Crystal  System  Method  Remark  Result
Ge(100)-(2×1), with one H on each dimer atom  ordered monolayer of the alkene C13H24 (Ge-H* + R-CH=CH2 → Ge-CH2CH2R*, R = undec-10-enyl), 3.13 molecules per nm², 1 per cell  rev-vdW-DF2  not checked against measurements  reaction energy per molecule (from the uncoated surface and the gas, negative if favourable) -2.21 eV; reaction energy per area (from the uncoated surface and the gas, negative if favourable) -6.9 eV/nm²
pristine (10$\bar{1}$0) face of AlN  ordered monolayer of the carboxylic acid C12H22O2 (R-COOH → RCOO* + H*, R = undec-10-enyl, H* on a surface anion), areal density 2.59 nm⁻², 2-molecule supercell  r²SCAN+rVV10 on rev-vdW-DF2 geometries  not checked against measurements  reaction energy per molecule (from the uncoated surface and the gas, negative if favourable) -5.58 eV
bare Ag(111) surface  ordered monolayer of the phosphonic acid C6H6F9O3P (R-PO(OH)2 → RPO3H* + ½ H2, R = 1H,1H,2H,2H-perfluorohexyl), areal density 3.47 nm⁻², 1-molecule supercell  BEEF-vdW on rev-vdW-DF2 geometries  not checked against measurements  reaction energy per molecule (from the uncoated surface and the gas, negative if favourable) -1.19 eV; work function of the uncoated surface 4.68 eV
bare Pt(111) surface  ordered monolayer of the alkyne C10H18 (R-C≡CH → RCC* + ½ H2, R = octyl), areal density 5 nm⁻², 1-molecule supercell  r²SCAN+rVV10 on rev-vdW-DF2 geometries  not checked against measurements  reaction energy per molecule (from the uncoated surface and the gas, negative if favourable) -2.12 eV; work function of the uncoated surface 5.84 eV
bare Al(111) surface  ordered monolayer of the phosphonic acid C11H25O3P (R-PO(OH)2 → RPO3H* + ½ H2, R = undecyl), areal density 4.15 nm⁻², 2-molecule supercell  BEEF-vdW on rev-vdW-DF2 geometries  not checked against measurements; a thicker slab binds a little more weakly  reaction energy per molecule (from the uncoated surface and the gas, negative if favourable) -2.92 eV
bare Ir(111)  ordered monolayer of the thiol C11H24S (R-SH → RS* + ½ H2, R = undecyl), 3.93 molecules per nm², 1 per cell  BEEF-vdW on rev-vdW-DF2 geometries  not checked against measurements; a thicker slab probably binds a little more strongly  reaction energy per molecule (from the uncoated surface and the gas, negative if favourable) -2.05 eV
unpassivated (10$\bar{1}$0) face of wurtzite ZnO  ordered monolayer of the thiol C6HF5S (R-SH → RS* + H*, R = pentafluorophenyl, H* on a surface anion), areal density 3.98 nm⁻², 2-molecule supercell  BEEF-vdW on rev-vdW-DF2 geometries  not checked against measurements  reaction energy per molecule (from the uncoated surface and the gas, negative if favourable) -1.95 eV
bare W(110) surface  ordered monolayer of the carboxylic acid C12H24O2 (R-COOH → RCOO* + ½ H2, R = undecyl), areal density 4.72 nm⁻², 1-molecule supercell  r²SCAN+rVV10 on rev-vdW-DF2 geometries  not checked against measurements; a carboxylate has bent over, and binds through its carbon too  reaction energy per molecule (from the uncoated surface and the gas, negative if favourable) -3.21 eV
bare Ta(110) surface  ordered monolayer of the carboxylic acid C7HF5O2 (R-COOH → RCOO* + ½ H2, R = pentafluorophenyl), areal density 3.72 nm⁻², 2-molecule supercell  rev-vdW-DF2  not checked against measurements; a carboxylate has bent over, and binds through its carbon too  reaction energy per molecule (from the uncoated surface and the gas, negative if favourable) -3.79 eV; reaction energy per area (from the uncoated surface and the gas, negative if favourable) -14.1 eV/nm²
pristine (110) face of RuAl  ordered monolayer of the phosphonic acid C4H11O3P (R-PO(OH)2 → RPO3* + H2, R = butyl), areal density 3.19 nm⁻², 2-molecule supercell  optB88-vdW on rev-vdW-DF2 geometries  not checked against measurements; r2SCAN+rVV10's magnetism here may be an artefact; the molecules pull a cation off the surface, and may etch it  reaction energy per molecule (from the uncoated surface and the gas, negative if favourable) -3.15 eV
pristine (100) face of TiC  ordered monolayer of the carboxylic acid C9H18O2 (R-COOH → RCOO* + ½ H2, R = octyl), areal density 5.36 nm⁻², 1-molecule supercell  optB88-vdW on rev-vdW-DF2 geometries  not checked against measurements  reaction energy per molecule (from the uncoated surface and the gas, negative if favourable) -2.00 eV
bare Au(111)  ordered monolayer of the phosphonic acid C11H25O3P (R-PO(OH)2 → RPO3H* + ½ H2, R = undecyl), 4.58 molecules per nm², 1 per cell  optB88-vdW on rev-vdW-DF2 geometries  not checked against measurements; without the herringbone reconstruction  reaction energy per molecule (from the uncoated surface and the gas, negative if favourable) -1.79 eV
bare CoSi2(111), ending in a Si-Co-Si trilayer  ordered monolayer of the thiol C10H5F17S (R-SH → RS* + ½ H2, R = 1H,1H,2H,2H-perfluorodecyl), areal density 3.28 nm⁻², 2-molecule supercell  r²SCAN+rVV10 on rev-vdW-DF2 geometries  not checked against measurements  reaction energy per molecule (from the uncoated surface and the gas, negative if favourable) -2.34 eV; work function of the uncoated surface 5.34 eV
fully OH-capped 4H-SiC(0001) surface, one OH per topmost Si  ordered monolayer of the aminosilane C8H21NSi (O-H* + R-SiMe2(NMe2) → O-SiMe2R* + HNMe2, R = butyl), areal density 2.44 nm⁻², 1-molecule supercell  rev-vdW-DF2  not checked against measurements; on the hexagonally stacked one of this polytype's two terraces  reaction energy per molecule (from the uncoated surface and the gas, negative if favourable) -0.36 eV; reaction energy per area (from the uncoated surface and the gas, negative if favourable) -0.9 eV/nm²
bare Ni(111) surface  ordered monolayer of the phosphonic acid C11H26NO3P (R-PO(OH)2 → RPO3H* + ½ H2, R = 11-aminoundecyl), areal density 3.21 nm⁻², 1-molecule supercell  optB88-vdW on rev-vdW-DF2 geometries  not checked against measurements  reaction energy per molecule (from the uncoated surface and the gas, negative if favourable) -2.92 eV
clean rutile SnO$_{2}$ (110) surface  ordered monolayer of the thiol C7H8S (R-SH → RS* + H*, R = benzyl, H* on a surface anion), areal density 2.33 nm⁻², 1-molecule supercell  optB88-vdW on rev-vdW-DF2 geometries  not checked against measurements; sensitive to the slab's thickness  reaction energy per molecule (from the uncoated surface and the gas, negative if favourable) -2.44 eV